SnCaK₂O₄ (P2/m), S_O center (next to 1 Ca and 2 Sn), 1 of 16 replaced by HSE06 hybrid DFT (remark: doubtful: it includes the strain energy of another functional's geometry) -> energy of substitution 2.30 eV
AlZn₇Sr₂ (C222), Na_Sr center, 1 of 6 replaced by PET-OMAD-S (machine-learned potential) -> energy of substitution 1.44 eV
Ga₃Sc₅ (C2/m), Lu_Sc center (site 3 of 4), 1 of 20 replaced by BLYP (remark: doubtful: it includes the strain energy of another functional's geometry) -> energy of substitution 0.08 eV
Nb6IrSn (Pm-3), Ga substituting for Sn, 1 in 4 by DFT (PBEsol) -> energy of substitution -0.46 eV